crystal; space group; system; theory; remark; result
amorphous In-Ga-O with In:Ga = 3:1; -; "O atom (bonded to 4 In; 2.90 Å from the defect) at interstitial H (charge +1; as a hydroxyl; nearest metals In at 2.6 Å, In at 2.6 Å, Ga at 2.8 Å, In at 2.8 Å and In at 3.2 Å)"; DFT-r2SCAN; "such values missed their lab check; a learned potential made the glass; includes a lasting rearrangement of the glass"; "quadrupole coupling C_Q of ¹⁷O -3.12 MHz; field-gradient asymmetry η 0.30"
rhombohedral indium gallium zinc oxide; R3m; Er replacing Ga; DFT-r2SCAN; -; "distance from the Er atom to its nearest neighbour, O (charge 0) 2.10 Å; displacement of the Er atom from the lattice site (charge 0) 0.04 Å"
amorphous Si₃N₄ film surface with NH₂ and NH site densities of 4.3 and 4.3 nm⁻², respectively; -; "reaction RuO4 → RuO4* (in which the surface's Si-N bond parts) at a full inhibitor layer of butanoic acid (bound by nPrCOOH + NH2* → C4H7O2* + NH3; 4.3 per nm²), less one molecule per cell,, 1.16 nm² cell, gas at 10 Pa"; transition-state theory on r2SCAN+rVV10; "not checked against measurements; from a constrained structure, not a true saddle; its edge-sharing tetrahedra may be unusually reactive; one patch of a glass that a learned potential made; other bonds change too; the final products' energy is unknown; the slab has a lower form; with estimated vibrations"; "log10 of the net rate per site in s⁻¹, ignoring competing reactions (150 °C) -48.2; log10 of the net rate per site in s⁻¹, ignoring competing reactions (250 °C) -38.8; log10 of the net rate per site in s⁻¹, ignoring competing reactions (350 °C) -32.4"
the aqueous cleavage of the Si-N bond of Si(NH2)F2-NHSiH3 (a cluster model of silicon nitride) by HF with H3O⁺; -; 3 further explicit waters, etchant at 1 mol/L, its parts already together, associative path; ωB97M-V/C-PCM//B3LYP-D4; "this method missed its lab check; the change with temperature is unreliable; probably overstates the barrier, as another protonated group would leave first; ωB97M-V's Si-N barriers are far below those from measured etch rates"; log10 of the Eyring rate per bond in s⁻¹ (80 °C, 1 mol/L of preassociated etchant) 3.6